Calculated properties

Nb2O3 (niobium sesquioxide) in C2/c, #15, n-type conduction; r2SCAN+SOC (remark: The undoped crystal's own electrons and holes change the coefficient by 10 μV/K or more up to 10²¹ per cm³ at 300 K, up to 10²¹ at 600 K and up to 10²¹ at 900 K, and the second set's often at heavier doping and lower temperature too. Those values, of which some even have their sign reversed, hang on the overlap, and on giving electrons and holes the same relaxation time. r2SCAN can close a real gap. HSE06 gives these bands no gap); Seebeck coefficient at 900 K and a carrier concentration of 1e+18 cm⁻³ -1 μV K⁻¹; Seebeck coefficient at 900 K and a carrier concentration of 1e+19 cm⁻³ -1 μV K⁻¹; Seebeck coefficient at 900 K and a carrier concentration of 1e+20 cm⁻³ -2 μV K⁻¹; Seebeck coefficient at 900 K and a carrier concentration of 1e+21 cm⁻³ -6 μV K⁻¹
HgZnS2 in P-4m2, #115, holes in the valence band; HSE06+SOC; Seebeck coefficient at 900 K and a carrier concentration of 1e+18 cm⁻³ 690 μV K⁻¹; Seebeck coefficient at 900 K and a carrier concentration of 1e+19 cm⁻³ 492 μV K⁻¹; Seebeck coefficient at 900 K and a carrier concentration of 1e+20 cm⁻³ 300 μV K⁻¹; Seebeck coefficient at 900 K and a carrier concentration of 1e+21 cm⁻³ 142 μV K⁻¹
K2PdSe2 in Immm, #71, n-type conduction; r2SCAN+SOC (remark: The undoped crystal's own electrons and holes change the coefficient by 10 μV/K or more up to 10¹⁸ per cm³ at 900 K, and the second set's often at heavier doping and lower temperature too. Those values hang on the gap, and on giving electrons and holes the same relaxation time. r2SCAN usually makes a gap too narrow. HSE06 gives these bands a gap of 1.62 eV); Seebeck coefficient at 900 K and a carrier concentration of 1e+18 cm⁻³ -514 μV K⁻¹; Seebeck coefficient at 900 K and a carrier concentration of 1e+19 cm⁻³ -510 μV K⁻¹; Seebeck coefficient at 900 K and a carrier concentration of 1e+20 cm⁻³ -318 μV K⁻¹; Seebeck coefficient at 900 K and a carrier concentration of 1e+21 cm⁻³ -126 μV K⁻¹
Ba2PdTiO6 in Fm-3m, #225, n-type conduction; HSE06+SOC; Seebeck coefficient at 900 K and a carrier concentration of 1e+18 cm⁻³ -713 μV K⁻¹; Seebeck coefficient at 900 K and a carrier concentration of 1e+19 cm⁻³ -515 μV K⁻¹; Seebeck coefficient at 900 K and a carrier concentration of 1e+20 cm⁻³ -317 μV K⁻¹; Seebeck coefficient at 900 K and a carrier concentration of 1e+21 cm⁻³ -124 μV K⁻¹
KTl in P63/mmc, #194, holes in the valence band; r2SCAN+SOC (remark: The undoped crystal's own electrons and holes change the coefficient by 10 μV/K or more up to 10²⁰ per cm³ at 300 K, up to 10²⁰ at 600 K and up to 10²⁰ at 900 K, and the second set's often at heavier doping and lower temperature too. Those values, of which some even have their sign reversed, hang on the overlap, and on giving electrons and holes the same relaxation time. r2SCAN can close a real gap. HSE06 gives these bands no gap); Seebeck coefficient at 900 K and a carrier concentration of 1e+18 cm⁻³ -1 μV K⁻¹; Seebeck coefficient at 900 K and a carrier concentration of 1e+19 cm⁻³ 4 μV K⁻¹; Seebeck coefficient at 900 K and a carrier concentration of 1e+20 cm⁻³ 51 μV K⁻¹; Seebeck coefficient at 900 K and a carrier concentration of 1e+21 cm⁻³ 108 μV K⁻¹
2H delafossite silver cobalt oxide, holes in the valence band; r2SCAN+U+SOC; Seebeck coefficient at 900 K and a carrier concentration of 1e+18 cm⁻³ 895 μV K⁻¹; Seebeck coefficient at 900 K and a carrier concentration of 1e+19 cm⁻³ 701 μV K⁻¹; Seebeck coefficient at 900 K and a carrier concentration of 1e+20 cm⁻³ 503 μV K⁻¹; Seebeck coefficient at 900 K and a carrier concentration of 1e+21 cm⁻³ 303 μV K⁻¹
Ba3Sn2O7 in Cmmm, #65, n-type conduction; r2SCAN+SOC; Seebeck coefficient at 900 K and a carrier concentration of 1e+18 cm⁻³ -500 μV K⁻¹; Seebeck coefficient at 900 K and a carrier concentration of 1e+19 cm⁻³ -305 μV K⁻¹; Seebeck coefficient at 900 K and a carrier concentration of 1e+20 cm⁻³ -131 μV K⁻¹
CaBi2O6 in P-31m, #162, n-type conduction; HSE06+SOC; Seebeck coefficient at 900 K and a carrier concentration of 1e+18 cm⁻³ -517 μV K⁻¹; Seebeck coefficient at 900 K and a carrier concentration of 1e+19 cm⁻³ -321 μV K⁻¹; Seebeck coefficient at 900 K and a carrier concentration of 1e+20 cm⁻³ -144 μV K⁻¹